Computed values

amorphous 1:1:4 indium-gallium-zinc oxide, O atom (bonded to 1 In and 3 Zn; 2.94 Å from the defect) at an O vacancy (charge 0; the missing O was bonded to 1 Ga and 2 Zn; nearest metals Ga at 1.5 Å, Zn at 1.7 Å, Zn at 2.2 Å, Zn at 3.1 Å and Zn at 3.2 Å)
functional: DFT (r2SCAN)
remark: not checked against measurements; a learned potential made the glass; with the core hole its sign may differ
initial-state O 1s binding-energy shift (relative to its element's mean in the defect-free film): 0.34 eV
initial-state O 1s binding-energy shift (relative to the same atom without the defect): 0.06 eV

amorphous In-Ga-Zn oxide (In:Ga:Zn = 1:4:1), O atom (bonded to 2 Ga and 1 Zn; 3.31 Å from the defect) at interstitial H (charge -1; as a hydroxyl; nearest metals Ga at 2.5 Å, Zn at 2.7 Å, In at 2.7 Å, Ga at 3.0 Å and In at 3.0 Å)
functional: DFT (r2SCAN)
remark: not checked against measurements; a learned potential made the glass; it may ionize in a larger cell; metals trap two of the electrons, and in HSE06 such forms are almost never as stable as charge +1; includes a lasting rearrangement of the glass; without the cell's charged background, about 0.2 eV higher per unit of positive charge; with the core hole its sign may differ
initial-state O 1s binding-energy shift (relative to its element's mean in the defect-free film): 0.52 eV
initial-state O 1s binding-energy shift (relative to the same atom without the defect): -0.07 eV

amorphous oxide of Ga and Zn in the atomic ratio 1:1, O atom (bonded to 1 Ga and 2 Zn; 2.60 Å from the defect) at interstitial H (charge -1; as H on metal; nearest metals Zn at 1.7 Å, Ga at 1.8 Å, Zn at 2.6 Å, Ga at 2.7 Å and Zn at 2.7 Å)
functional: DFT (r2SCAN)
remark: not checked against measurements; a learned potential made the glass; usually not the lowest form at this charge; without the cell's charged background, about 0.2 eV higher per unit of positive charge; with the core hole its sign may differ
initial-state O 1s binding-energy shift (relative to its element's mean in the defect-free film): -0.68 eV
initial-state O 1s binding-energy shift (relative to the same atom without the defect): -0.33 eV

amorphous oxide of In and Ga in the atomic ratio 2:1, O atom (bonded to 4 In; 3.85 Å from the defect) at an O vacancy holding two H (charge 0; as two H on metals; the missing O was bonded to 1 In and 2 Ga; nearest metals Ga at 2.0 Å, Ga at 2.1 Å, In at 2.4 Å, In at 2.9 Å and Ga at 3.6 Å)
functional: DFT (r2SCAN)
remark: not checked against measurements; a learned potential made the glass; with the core hole its sign may differ
initial-state O 1s binding-energy shift (relative to its element's mean in the defect-free film): 0.01 eV
initial-state O 1s binding-energy shift (relative to the same atom without the defect): 0.00 eV

amorphous InGaZnO4, O atom (bonded to 1 In, 1 Ga and 1 Zn; 3.53 Å from the defect) at an O vacancy holding one H (charge -1; as H on metal; the missing O was bonded to 1 In, 2 Ga and 1 Zn; nearest metals Ga at 1.5 Å, Zn at 1.7 Å, In at 2.4 Å, Ga at 2.5 Å and Ga at 2.9 Å)
functional: DFT (r2SCAN)
remark: not checked against measurements; a learned potential made the glass; it may ionize in a larger cell; metals trap two of the electrons, and in HSE06 such forms are almost never as stable as charge +1; without the cell's charged background, about 0.2 eV higher per unit of positive charge; with the core hole its sign may differ
initial-state O 1s binding-energy shift (relative to its element's mean in the defect-free film): -0.18 eV
initial-state O 1s binding-energy shift (relative to the same atom without the defect): -0.06 eV

amorphous In-Ga-Zn oxide (In:Ga:Zn = 3:2:1), O atom (bonded to 2 In and 1 Ga; 3.58 Å from the defect) at an O vacancy (charge +2; the missing O was bonded to 1 In and 2 Ga; nearest metals Ga at 1.7 Å, In at 2.4 Å, Ga at 2.9 Å, Ga at 3.0 Å and In at 3.4 Å)
functional: DFT (r2SCAN)
remark: not checked against measurements; a learned potential made the glass; includes a lasting rearrangement of the glass; without the cell's charged background, about 0.2 eV higher per unit of positive charge; with the core hole its sign may differ
initial-state O 1s binding-energy shift (relative to its element's mean in the defect-free film): 0.07 eV
initial-state O 1s binding-energy shift (relative to the same atom without the defect): -0.11 eV

amorphous oxide of In and Ga in the atomic ratio 1:1, O atom (bonded to 3 In and 1 Ga; 3.18 Å from the defect) at an O vacancy (charge +2; the missing O was bonded to 3 In and 1 Ga; nearest metals In at 2.4 Å, In at 2.5 Å, Ga at 2.7 Å, In at 2.7 Å and Ga at 3.2 Å)
functional: DFT (r2SCAN)
remark: not checked against measurements; a learned potential made the glass; the structure isn't a minimum in HSE06; without the cell's charged background, about 0.2 eV higher per unit of positive charge; with the core hole its sign may differ
initial-state O 1s binding-energy shift (relative to its element's mean in the defect-free film): -0.10 eV
initial-state O 1s binding-energy shift (relative to the same atom without the defect): 0.14 eV

amorphous oxide of Ga and Zn in the atomic ratio 5:1, O atom (bonded to 2 Ga and 1 Zn; 3.63 Å from the defect) at interstitial H (charge +1; as a hydroxyl; nearest metals Ga at 2.3 Å, Zn at 2.4 Å, Zn at 2.8 Å, Ga at 3.0 Å and Ga at 3.3 Å)
functional: DFT (r2SCAN)
remark: not checked against measurements; a learned potential made the glass; without the cell's charged background, about 0.2 eV higher per unit of positive charge; with the core hole its sign may differ
initial-state O 1s binding-energy shift (relative to its element's mean in the defect-free film): 0.34 eV
initial-state O 1s binding-energy shift (relative to the same atom without the defect): 0.06 eV

amorphous 2:3:1 indium-gallium-zinc oxide, O atom (bonded to 1 In and 2 Ga; 3.90 Å from the defect) at an O vacancy (charge 0; the missing O was bonded to 3 In; nearest metals In at 1.8 Å, In at 2.0 Å, In at 2.5 Å, Zn at 3.4 Å and Ga at 3.5 Å)
functional: DFT (r2SCAN)
remark: not checked against measurements; a learned potential made the glass; with the core hole its sign may differ
initial-state O 1s binding-energy shift (relative to its element's mean in the defect-free film): -0.29 eV
initial-state O 1s binding-energy shift (relative to the same atom without the defect): -0.02 eV

amorphous 1:2:1 indium-gallium-zinc oxide, O atom (bonded to 1 In, 1 Ga and 1 Zn; 3.22 Å from the defect) at interstitial H (charge -1; as H on metal; nearest metals Ga at 1.6 Å, Ga at 2.7 Å, Zn at 2.7 Å, Zn at 3.0 Å and Zn at 3.3 Å)
functional: DFT (r2SCAN)
remark: not checked against measurements; a learned potential made the glass; usually not the lowest form at this charge; without the cell's charged background, about 0.2 eV higher per unit of positive charge; with the core hole its sign may differ
initial-state O 1s binding-energy shift (relative to its element's mean in the defect-free film): -0.31 eV
initial-state O 1s binding-energy shift (relative to the same atom without the defect): -0.10 eV

amorphous Ga-Zn oxide (Ga:Zn = 1:2), O atom (bonded to 4 Zn; 3.56 Å from the defect) at interstitial H (charge -1; as a hydroxyl; nearest metals Zn at 2.4 Å, Zn at 2.4 Å, Ga at 2.5 Å, Zn at 2.9 Å and Zn at 3.1 Å)
functional: DFT (r2SCAN)
remark: not checked against measurements; a learned potential made the glass; metals trap two of the electrons, and in HSE06 such forms are almost never as stable as charge +1; includes a lasting rearrangement of the glass; without the cell's charged background, about 0.2 eV higher per unit of positive charge; with the core hole its sign may differ
initial-state O 1s binding-energy shift (relative to its element's mean in the defect-free film): -0.76 eV
initial-state O 1s binding-energy shift (relative to the same atom without the defect): -0.06 eV

amorphous 1:3:6 indium-gallium-zinc oxide, O atom (bonded to 1 Ga and 2 Zn; to 1 Ga and 3 Zn without the defect; 2.10 Å from the defect) at an O vacancy (charge +2; the missing O was bonded to 1 Ga and 2 Zn; nearest metals Zn at 2.3 Å, Zn at 2.4 Å, Zn at 2.9 Å, Ga at 3.0 Å and Ga at 3.1 Å)
functional: DFT (r2SCAN)
remark: not checked against measurements; a learned potential made the glass; includes a lasting rearrangement of the glass; without the cell's charged background, about 0.2 eV higher per unit of positive charge; with the core hole its sign may differ
initial-state O 1s binding-energy shift (relative to its element's mean in the defect-free film): 0.01 eV
initial-state O 1s binding-energy shift (relative to the same atom without the defect): -0.29 eV